Calculated properties

According to r²SCAN, a Ga atom (bonded to 4 O; 3.87 Å from the defect) at an O vacancy holding one H (charge +1; as H on metal; the missing O was bonded to 1 In, 1 Ga and 1 Zn; nearest metals Zn at 1.9 Å, In at 2.1 Å, Ga at 2.7 Å, Zn at 3.4 Å and Zn at 3.4 Å) in amorphous InGaZnO4 with a low mass density of 5.53 g cm⁻³ (remark: such values missed their lab check; a learned potential made the glass; includes a lasting rearrangement of the glass) has a gallium-71 quadrupolar coupling C_Q of 16.6 MHz and a quadrupole asymmetry parameter η of 0.54.

At the HSE06 level, Hf_Ge in α-quartz GeO2 (P3121) (most favourable atomic arrangement for each defect charge) (remark: the supercell may bias an open shell's anisotropy; not checked against measurements) shows a lowest principal value of the force dipole tensor at defect charge q = +1, Fermi level at the top of the valence band (positive when it dilates the crystal) of 0.6 eV, an elastic dipole tensor, middle principal component, q = +1, E_F at VBM, positive if the defect expands the lattice of 2.8 eV and a largest principal value of the elastic dipole tensor in charge state +1 with the Fermi level at the VBM (positive for lattice expansion) of 7.7 eV.

At the rev-vdW-DF2 level, the dissociation of adsorbed CH2C(O)CHCCHCH into adsorbed CH2C(O)CHCCHC and H on Rh(111) shows a C-H bond length in the transition state (breaking bond) of 1.62 Å, a transition-state imaginary-mode wavenumber with immobile slab atoms, sign dropped of 777 1/cm, a total net Bader charge of the adsorbed species in the TS geometry of -0.88 e and a zero-point energy correction to the forward activation energy of -0.13 eV.

At the r2SCAN+rVV10 level, the polar Pca2₁ phase of HfO2 with 18.8 cat.% Sm and compensating vacancies on 4.69% of O sites (fully relaxed, single Hf26Sm6O61 SQS) (remark: the polar phase is strongly distorted) shows an average transverse effective charge Z*_T of Sm of 4.07 e, an average transverse effective charge Z*_T of Hf of 5.13 e and an average transverse effective charge Z*_T of O of -2.59 e.

At the transition-state theory on rev-vdW-DF2//r2SCAN+rVV10 level, the etch step (*Si)(*SiH)2SiH + HF(g) → (*Si)(*SiH)2SiF + H2(g) (HF replacing H) on H/Si(110) at a coverage of one H on every top-layer Si atom (supercell cross-section 1.25 nm²) (remark: r2SCAN+rVV10 missed its lab check on barriers) shows a decadic logarithm of the barrier-crossing frequency per vacant site in s⁻¹ from the gas at 1 Torr and 25 °C of -15.4, a decadic logarithm of the barrier-crossing frequency per vacant site in s⁻¹ from the gas at 1 Torr and 250 °C of -7.3, a decadic logarithm of the barrier-crossing frequency per vacant site in s⁻¹ from the gas at 1 Torr and 600 °C of -3.0 and a common logarithm of the rate coefficient in s⁻¹ for crossing the barrier from the adsorbed state at 25 °C of -8.6.

According to HSE06, P_Ga in GaAs (charge +1, spin 1/2, about C3v symmetry, nucleus: Ga with 4 As at 2.45 to 2.46 Å, 6.16 Å from the atom with the most spin, mean of 6 alike) has an integrated spin magnetization in the atom's Voronoi volume of 0.007 electrons, a s contribution to the site's PAW-sphere spin magnetisation of 0.003 electrons and a p-orbital spin population in the atom's PAW sphere of 0.003 electrons.

At the RPBE + defect scattering theory level, N_i in Al3Li (Pm-3m) (remark: not checked against measurements) shows a residual resistivity increase per at.% of defects, dilute limit of 8.98 μΩ cm per at.%.

According to r2SCAN+rVV10, hexafluoroacetylacetone (enol) adsorbed on Mo(110) (clean surface) (simulation cell cross-section 1.12 nm²) has a nearest-neighbour distance from the molecule's C to surface Mo of 2.16 Å, a nearest-neighbour distance from the molecule's O to surface Mo of 2.10 Å, a maximum adsorption-induced O–C bond stretching in the molecule of 14 % and a sum of the Bader net atomic charges over the adsorbed molecule of -1.72 e.

At the scalar-relativistic r2SCAN level, an isolated neutral Rb–Ba atom pair (lowest state found, E_int/V_nn, with V_nn the nuclear repulsion energy) (remark: not checked against measurements) shows a φ(r = 0.8 Å) of 0.0164, a φ(r = 0.9 Å) of 0.0120, a φ(r = 1 Å) of 0.00901, a φ(r = 1.1 Å) of 0.00693, a φ(r = 1.2 Å) of 0.00537 and a φ(r = 1.3 Å) of 0.00415.

At the RPBE at r2SCAN's lattice level, Si on Zr's site next to interstitial H in monoclinic ZrO2 (P21/c) (charge +1, C1 symmetry) shows a bond length r(H–O) in the defect centre of 0.994 Å, a H···A distance (A = nearest acceptor faced by the defect H, here O) of 1.691 Å and a mean separation of the defect's silicon atom from 4 neighbouring oxygen atoms of 1.666 Å.

At the transition-state theory on r2SCAN+rVV10 level, the reaction RuCp2 → C10H9Ru* + H* (by C-H scission; RuCp2 = bis(cyclopentadienyl)ruthenium) at a full inhibitor layer of butanethiol (bound by BuSH → C4H9S* + ½ H2; 5.7 per nm²), less one molecule per cell, on Ru(0001) (clean surface) (1.57 nm² periodic slab, gas held at 10 Pa) (remark: not checked against measurements; an unconfirmed saddle; with estimated vibrations) shows an Arrhenius activation energy of the reaction from the adsorbed state at 250 °C of 0.98 eV, a log10 of the attempt frequency for reaction from the adsorbed state in s⁻¹ at 250 °C of 12.1, a common logarithm of the forward reaction rate coefficient (per second, from the adsorbed state) at 250 °C of 2.6, a log10(k_rev/s⁻¹) at 250 °C of 8.1 and a decadic logarithm of the reaction probability per incident molecule at 250 °C of -9.3.

According to DD-PBE0, the self-trapped-hole peroxide state (q = +2) in a-In-Ga-Zn-O with In:Ga:Zn = 3:2:1 (on atoms within a few Å of an O site at the top of the valence band, originally bonded to Ga at 1.96 Å, Zn at 1.97 Å, Zn at 2.04 Å, In at 2.32 Å) (remark: a learned potential made the glass; not checked against measurements, and a related check on crystals missed; a single hole may be bound too weakly; one site in one model) has an effective correlation energy U of -0.51 eV.

According to PBE0-D3(BJ), gaseous [InCl2(OEt)]2 has a d_In-Cl (central atom-ligand bond) of 2.309 Å, a shortest In-O distance, centre to ligand of 2.111 Å, a longest In–O distance from central atom to ligand of 2.114 Å, an intrinsic atomic orbital (IAO) charge of the central In atom of 1.11 e, a Bader partial charge on the In centre of 1.77 e and an intramolecular distance between the two central atoms of 3.270 Å.

At the PW6B95-D3(BJ)//ωB97X-D3(BJ) level, the gas-phase reaction Ru(C2H5)Cp(CO)2 + Si(NH2)4 → Ru(NHSi(NH2)3)Cp(CO)2 + C2H6 (second reactant: a molecular model of an amino group; surface modeled: silicon nitride) (remark: not checked against measurements; another of the model's groups binds in the highest saddle, which may lie too low) shows an activation enthalpy ΔH‡ at 298 K for the singlet pathway from isolated reactants of 165.0 kJ/mol.

At the ωB97M-V//ωB97X-D3(BJ) level, the gas-phase dissociative ionization e⁻ + W(PH3) → W⁺ + PH3 + 2 e⁻ (remark: not checked against measurements; a ground state's spin is unsure; the neutral has a lower form) shows a thermodynamic energy threshold E_thr at 0 K of 8.55 eV.

According to DD-PBE0 on r2SCAN+rVV10 geometries, perovskite SrHfO3 with 1 N for O and 1 F for O in 8 formula units (lowest arrangement found, stress-free, space group P1) (remark: not checked against measurements) has a calculated E_gap of 5.58 eV.

At the LAK on r2SCAN geometries level, an O atom (bonded to 1 In and 3 Zn; 3.36 Å from the defect) at an O vacancy (charge +2; the missing O was bonded to 1 In and 2 Zn; nearest metals Zn at 2.2 Å, Zn at 2.3 Å, In at 2.4 Å, Zn at 3.1 Å and In at 3.1 Å) in amorphous In-Ga-Zn-O (In:Ga:Zn = 2:1:3) (remark: such values missed their lab check; a learned potential made the glass) shows a ¹⁷O quadrupolar coupling constant C_Q of -1.81 MHz.

At the r2SCAN on HSE06 geometries level, the Mg_Si-V_N complex in beta-Si3N4 (P63/m) (charge -2, spin 1/2, on the N site with 3 Si at a mean 1.73 Å, about Cs symmetry, nucleus: N with 3 Si at 1.72 to 1.78 Å, 1.78 Å from the atom with the most spin, mean of 2 alike) shows a quadrupolar coupling constant C_Q for nitrogen-14 of -2.21 MHz and an integrated spin magnetization in the atom's Voronoi volume of 0.044 electrons.

At the HSE06 level, Y on Si's site in alpha-quartz SiO2 (P3221) (in its lowest form at each charge) (remark: not checked against measurements) shows a charge-state transition level (-1/0) referenced to the VBM of 1.49 eV, a pressure coefficient of the (0/-1) transition level relative to the valence band maximum of 70 meV/GPa and a linear pressure coefficient of E_CBM − ε(0/-1) of 35 meV/GPa.

At the HSE06 on r2SCAN+rVV10 geometries level, cubic rocksalt (B1) GaN with 25% dysprosium substitution on the cation sublattice (fully relaxed, single Ga36Dy12N48 SQS) (remark: not checked against measurements; 4f levels left out) shows a valence band top measured from that of the wurtzite phase, using anion alignment of 0.44 eV and a conduction-band offset relative to the wurtzite phase, aligned at the anions of 0.00 eV.

According to ωB97X-D3(BJ), the gas-phase reaction MoCl5 + Si(OOH)(OSiH3)3 → Mo(OOSi(OSiH3)3)Cl4 + HCl (second reactant: a molecular model of a hydroperoxide; surface modeled: silica) has a H–Cl internuclear separation for the new bond in the second-listed product of 1.28 Å and a MBO of the newly formed H–Cl bond in product 2 of 0.99.

According to RPBE//rev-vdW-DF2, the C49-TiSi2(021) slab (bulk axes a < c < b) with a layer of O adatoms on its Si-terminated surface (cell cross-section 1.36 nm^2) (remark: not checked against measurements; the surface itself rearranges; lies above a mixture of thinner and denser layers in rev-vdW-DF2) has a mean energy of formation per adsorbate from O2(g) at 9.6 per nm² of -3.13 eV and a mean energy of formation per adsorbate from O2(g) at 11.1 per nm² of -3.16 eV.

According to PBE0-D3(BJ)//ωB97X-D3(BJ), gaseous AsF3 (name: arsenic trifluoride) (remark: not checked against measurements) has an adiabatic ionization energy of 12.21 eV, an EA_adiab of 0.71 eV and a first VDE of the corresponding monoanion of 2.93 eV.

According to rev-vdW-DF2, Co(CO)3 adsorbate on CoSi2(111), Si-terminated (remark: some starts fell apart, so it may be short-lived) has a minimum Co(ads)-Co(surf) bond distance of 2.54 Å, a nearest surface Si distance from adsorbate Co of 2.59 Å, a length of the Co–C bond in the adsorbed state of 1.78 Å and a length of the C–O bond in the adsorbed state of 1.15 Å.